{"formula": "Au3Ag2In3", "sg": "#193", "xc": "SOGGA", "remark": "doubtful: it includes the strain energy of another functional's geometry", "formation energy [eV per atom]": -0.14}
{"formula": "LaPd2Sn2", "sg": "#12", "case": "(010)-oriented surface, 13.6 Å film", "xc": "GGA-PBEsol", "surface energy per unit area [J/m2]": 1.29}
{"formula": "MoVS4", "sg": "C2/m", "case": "sheet, 1 layer", "xc": "r²SCAN+D3(BJ)", "average nearest-neighbor distance [Å]": 2.358, "vertical distance between the top and bottom atoms [Å]": 3.028, "lattice parameter a [Å]": 3.172, "unit-cell edge length b [Å]": 5.515}
{"formula": "InAl3P2As2", "sg": "R3m", "case": "Si substituting for P (next to 1 Al and 3 In), 1 in 8", "xc": "HSE", "computed energy separation between the highest filled and lowest empty states [eV]": 0.000}
{"formula": "ScGaN2", "sg": "#166", "case": "(10-10)-oriented surface, 5.4 Å film", "xc": "HSE", "CBM depth below vacuum [eV]": 2.14}
{"formula": "Ga3Al3As4Sb2", "sg": "Pmm2", "xc": "r²SCAN", "computed largest spacing between adjacent energy levels near the Fermi level [eV]": 0.871, "computed energy separation between the highest filled and lowest empty states [eV]": 0.871}
{"formula": "Y6CoCu5", "sg": "#71", "case": "(001)-oriented surface, 21.6 Å film", "xc": "DFT-LDA", "D(E) averaged from about 0.2 eV below to about 0.2 eV above EF [states/eV per atom]": 0.809}
{"formula": "KScS2", "sg": "#166", "case": "(11-20)-oriented surface, 5.7 Å film", "xc": "GGA-PBEsol", "computed lowest direct bandgap [eV]": 1.459}
{"formula": "Hf3S3Se2Te", "sg": "#156", "case": "Bi_{Te} center, 1 in 4", "xc": "rMS-RPBEl", "remark": "doubtful: it includes the strain energy of another functional's geometry", "energy of substitution [eV]": 1.34}
{"formula": "MoGe2", "sg": "#180", "xc": "GGA-PBEsol", "optical reflectance for 589 nm light [%]": 55.98, "Im(ñ) at 589 nm": 3.086, "n(193 nm)": 1.776, "Im(ñ) at 193 nm": 3.591}
{"formula": "YNi4Ga2Al", "sg": "#166", "case": "(11-20)-oriented surface, 10.0 Å film", "xc": "r²SCAN", "average nearest-neighbor distance [Å]": 2.422, "separation of the film's two opposite outermost atomic planes [Å]": 8.154, "shortest interatomic distance [Å]": 2.298}
{"formula": "Fe2Co", "sg": "#164", "case": "(11-20)-oriented surface, 7.9 Å film", "xc": "v2-sregTM", "workfunction [eV]": 4.93}
{"formula": "Sr2Mg3GaSn4", "sg": "#115", "case": "Sr_{Mg} (q = 0) center (5-fold site), 30-atom cell, from the pure elements", "xc": "PET-OMAD-S (machine-learned potential)", "defect formation energy [eV]": 0.56}
{"formula": "SrPd2Zn", "sg": "#12", "case": "Vac_{Sr} (q = 0) center (20-fold site), 36-atom cell", "xc": "HSE", "D(E) averaged from about 0.4 eV below to about 0.4 eV above EF [states/eV per atom]": 0.260}
{"formula": "Li2AuSn2", "sg": "I41/amd", "xc": "r²SCAN+SOC", "D(E) averaged from about 0.2 eV below to about 0.2 eV above EF [states/eV per atom]": 0.254}
{"formula": "IrPb4", "sg": "#125", "xc": "LAK", "optical reflectance for 589 nm light [%]": 55.61, "n(589 nm)": 2.866, "Im(ñ) at 589 nm": 3.299, "n(193 nm)": 0.770, "Im(ñ) at 193 nm": 1.999}
{"formula": "La8Ge5Sb", "sg": "#82", "case": "Sb_{Ge} (q = 0) center (site 2 of 2), 28-atom cell", "xc": "r²SCAN", "D(E) averaged from about 0.4 eV below to about 0.4 eV above EF [states/eV per atom]": 0.649}
{"formula": "AgGaS2", "sg": "#31", "case": "(100)-oriented surface, 7.8 Å film", "xc": "vdW-DF3-opt1", "E_vac − E_VBM [eV]": 5.89}
{"formula": "FeB2", "sg": "#194", "case": "(10-10)-oriented surface, 9.6 Å film", "xc": "GGA-PBEsol", "average nearest-neighbor distance [Å]": 1.831, "separation of the film's two opposite outermost atomic planes [Å]": 7.748, "shortest interatomic distance [Å]": 1.700}
{"formula": "HfV3In2C2", "sg": "P3m1", "xc": "HSE", "D(E) averaged from about 0.2 eV below to about 0.2 eV above EF [states/eV per atom]": 0.428}
{"formula": "Na3Sr3As2Sb", "sg": "#189", "xc": "r²SCAN", "formation energy [eV per atom]": -1.05}
{"formula": "Ta2NbIr", "sg": "#131", "case": "Vac_{Ta} (q = 0) center, 32-atom cell", "xc": "r²SCAN", "D(E) averaged from about 0.4 eV below to about 0.4 eV above EF [states/eV per atom]": 0.616}
{"formula": "V3Mo2Al", "sg": "P4/mmm", "xc": "r²SCAN-L", "computed band gap [eV]": 0.00}
{"formula": "KAsF6", "sg": "#166", "case": "(11-20)-oriented surface, 3.7 Å film", "xc": "r²SCAN", "E_vac − E_VBM [eV]": 9.87}
{"formula": "Ba5CrN5", "sg": "#12", "case": "La_{Ba} center (site 2 of 4), 1 in 20", "xc": "r²SCAN", "net spin magnetisation per cell [μB]": 1, "maximum atom-resolved spin moment [μB]": 0.042}
{"formula": "CaHOAt", "sg": "#12", "case": "Se_{At} center, 1 in 8", "xc": "HSE", "computed largest spacing between adjacent energy levels near the Fermi level [eV]": 2.554, "computed energy separation between the highest filled and lowest empty states [eV]": 0.000}
{"formula": "LaAg2SnGe", "sg": "#107", "case": "Ga_{Ge} center, 1 in 5", "xc": "GGA-PBEsol", "D(E) averaged from about 0.4 eV below to about 0.4 eV above EF [states/eV per atom]": 0.298}
{"formula": "MgHgZn6S4Te4", "sg": "Pm", "xc": "SevenNet-l3i5 (machine-learned potential)", "max. Γ phonon freq. (computed cell) [cm⁻¹]": 292.7, "MgZn3S2Te2–HgZn3S2Te2 mixing energy (R3m endmembers as reference) [meV atom⁻¹]": 0.056}
{"formula": "Ba4Sr2AlGaO2", "sg": "#139", "xc": "vdW-DF3-opt1", "computed band gap [eV]": 0.00}
{"formula": "CaZn4Ge3", "sg": "#123", "case": "O_{i} (q = 0) center, 32-atom cell", "xc": "r²SCAN", "remark": "doubtful", "D(E) averaged from about 0.4 eV below to about 0.4 eV above EF [states/eV per atom]": 0.185}
{"formula": "LiAgAlGaS4", "sg": "#82", "xc": "optB88-vdW", "volume per atom [Å³ per atom]": 20.9}
{"formula": "Cu2Te", "sg": "#12", "xc": "DFT-LDA", "D(E) averaged from about 0.4 eV below to about 0.4 eV above EF [states/eV per atom]": 0.233}